Computed values

Task: estimate the PBEsol + harmonic transition-state theory on rescaled r2SCAN geometries and vibrations result for O_i diffusion in ZrB2 (P6/mmm) (in the fastest direction, within the (001) plane, under 1 bar each of H2O and H2, as if the solution stayed dilute and no compound formed) (remark: not checked against measurements).
Answer: log₁₀[Φ/(atoms m⁻¹ s⁻¹)] at 100 °C -45.3, log₁₀[Φ/(atoms m⁻¹ s⁻¹)] at 400 °C -16.1 and log₁₀[Φ/(atoms m⁻¹ s⁻¹)] at 800 °C -2.3

Task: estimate the r2SCAN on r2SCAN+rVV10 geometries result for a surface F atom (bonded to Zr of the adsorbate; 0.5 Å above the adsorbate-free surface's top heavy atom) beside reacted ZrCp(NMe2)3 (split into C9H17FN2Zr (with F from the slab, on F) and C2H6N (on Si)) on silicon (100) surface in the 2×1 reconstruction with one fluorine atom bonded to each dimer atom (coverage 0.85 per nm²) (remark: other products may be lower).
Answer: initial-state Bader charge of F (no core hole) -0.78 e and atoms-in-molecules (AIM) charge on F with the core vacancy present and its charge counted -0.03 e

Q: What does LAK with a full core hole on r2SCAN geometries give for the O atom (of those within 4 Å) whose 1s level changes most at an O vacancy (charge 0) in amorphous Ga-Zn mixed oxide with a molar Ga-to-Zn ratio of 1:2 (remark: such values missed their lab check; a learned potential made the glass; some sites include a lasting rearrangement of the glass)?
A: The O K-edge absorption onset averaged over the 5 sites bonded to 1 Ga and 3 Zn (0.25 Mb threshold, 1 eV broadening, calibrated to the measured ZnO peak) is 531.80 eV, the arithmetic mean of the oxygen K-edge onsets of the 8 sites whose bonding environment is 4 Zn (defined at 0.25 Mb, 1 eV spectral broadening, energy axis calibrated with the measured ZnO peak) is 531.75 eV, the E_centroid (O K-edge XAS, 528–548 eV, 1 eV broadening, calibrated to expt. ZnO peak, avg. of 28 sites) is 538.61 eV, the O K-edge absorption centroid (528–548 eV, 1 eV broadening, calibrated to the measured ZnO peak, minimum over 28 sites) is 538.21 eV, the O K-edge absorption centroid (528–548 eV, 1 eV broadening, calibrated to the measured ZnO peak, maximum over 28 sites) is 539.05 eV and the site-to-site variation (1σ) in the O K-edge XAS centroid energy across 28 sites is 0.19 eV.

Q: What does HSE06 on r2SCAN geometries give for an O atom (bonded to 1 Ga and 3 Zn; 3.28 Å from the defect) at an O vacancy (charge 0; the missing O was bonded to 3 In; nearest metals In at 1.9 Å, In at 2.0 Å, In at 2.6 Å, Ga at 2.7 Å and Ga at 3.2 Å) in In-Ga-Zn oxide (amorphous, 2:1:3 metal atomic ratio) (remark: such values missed their lab check; a learned potential made the glass; the sign means little, as η is near 1)?
A: The C_Q(¹⁷O) is 1.43 MHz.

Task: estimate the DFT (r2SCAN) result for amorphous WSi2 with one added Sn atom (relaxed from the largest voids, mean over sites) (remark: a learned potential made the glass).
Answer: Bader charge of Sn at the saddle point of the lowest-barrier hop 0.30 e, Bader volume of Sn at the transition state of the easiest hop 18.7 Å^3, local magnetic moment of Sn at the transition state of the lowest-barrier jump 0 μ_B and minimum Sn–neighbour separation at the saddle point of the most facile hop 2.60 angstrom

Q: What does rev-vdW-DF2 give for the band of the symmetric C-H stretch of CH3 bonded to Si (2 modes per cell) at the reacting site after the step O-H* + SiMe3(OMe) → O-SiMe2(OMe)* + CH4 on alpha-cristobalite SiO2 (101) surface carrying 4.9 × 10¹⁴ single silanols/cm² (1.6 nm² cell) (remark: such values missed their lab check in r2SCAN+rVV10; the product may have lower forms)?
A: The intensity-weighted mean harmonic frequency is 2940 1/cm.

Task: estimate the rev-vdW-DF2//r2SCAN+rVV10 result for the etch step (*N)(*O)2Si(NH2) + HF(g) → (*N)(*O)2SiF + NH3(g) (HF replacing NH2) on amorphous Si2N2O terminated with 1.7 NH2, 3.4 OH and 3.4 NH groups per nm² (at the Si that starts bonded to O at 1.63, O at 1.64, N at 1.71 and N at 1.72 Å, whose 1.71 Å bond breaks, 1.18 nm² cell) (remark: not checked against measurements; its edge-sharing tetrahedra may be unusually reactive; one patch of a glass that a learned potential made; one site of one small amorphous model; the surface is metastable, as it has a lower form).
Answer: E(separated products) − E(separated reactants) -0.83 eV, energy of the adsorbed products relative to the separated reactants -1.35 eV and desorption energy of the gas-phase product 0.52 eV

Task: estimate the DFT (r2SCAN) result for Ni in the Cu (fcc) Σ7 (111) twist grain boundary (substituting for Cu, 0.86 solute atoms per nm²) (remark: the solute's site lies off the boundary plane; the solute changed the boundary's structure).
Answer: minimum Ni-Cu distance 2.47 angstrom, QTAIM (Bader) atomic charge of the Ni solute -0.08 e and Δδ_n (normal expansion, relative to clean GB) -0.01 angstrom

Q: What does hybrid DFT (HSE06) give for Co2MoB4 (Immm) (remark: not checked against measurements; this method has a lower state, which isn't used)?
A: The ballistic-limit conductance per cross-sectional area, current crossing the (001) plane is 0.378 ×10¹⁵ S/m², the ballistic-limit conductance per cross-sectional area, current crossing the (100) plane is 0.511 ×10¹⁵ S/m², the ballistic-limit conductance per cross-sectional area, current crossing the (010) plane is 0.614 ×10¹⁵ S/m², the ballistic-limit conductance per cross-sectional area, current crossing the (110) plane is 0.587 ×10¹⁵ S/m², the ballistic-limit conductance per cross-sectional area, current crossing the (101) plane is 0.506 ×10¹⁵ S/m² and the ballistic-limit conductance per cross-sectional area, current crossing the (011) plane is 0.602 ×10¹⁵ S/m².

Q: What does r2SCAN+rVV10 give for the band of the bend of CH bonded to two C and Ru (mixed with the C-C stretch of CH bonded to two C and Ru; the 3rd highest in wavenumber of 5 such; 2 modes per cell) at the reacting site after the step O-H* + RuCp2 → O-Ru(C5H5)* + CpH on hydroxylated α-Al2O3(0001) surface with 15.3 bridging OH groups per nm² (1.4 nm² cell) (remark: such values missed their lab check in r2SCAN+rVV10; the product may have lower forms)?
A: The harmonic wavenumber of the lowest mode in the band is 994 1/cm and the upper end of the band's harmonic frequency range is 1000 1/cm.

Q: What does DFT (r2SCAN) give for an In atom (with a share of the trapped electrons; neighbours O at 2.09, 2.13, 2.24 and 2.31 Å; nearest metal Ga at 2.95 Å; 2.21 Å from the defect) at an O vacancy holding one H (charge -1; as H on metal; the missing O was bonded to 4 In; nearest metals In at 2.1 Å, In at 2.2 Å, In at 2.3 Å, In at 2.4 Å and Ga at 2.7 Å) in amorphous In-Ga mixed oxide with a molar In-to-Ga ratio of 2:1 (remark: such values missed their lab check, which had only other elements; a learned potential made the glass; it may ionize in a larger cell; metals trap two of the electrons, and in HSE06 such forms are almost never as stable as charge +1)?
A: The QCC C_Q for In-115 is 94 MHz and the EFG tensor asymmetry is 0.78.

Q: What does r2SCAN+rVV10 on rev-vdW-DF2 geometries give for an ordered monolayer of the thiol C6HF5S (R-SH → RS* + ½ H2, R = pentafluorophenyl) on bare Ir(111) (remark: this kind of calculation missed its lab check; at one density or more, a ring has leant over, and binds through its carbons)?
A: The surface density that minimises the energy per adsorbed molecule (2.62, 3.14 and 3.93 compared) is 2.62 molecules/nm².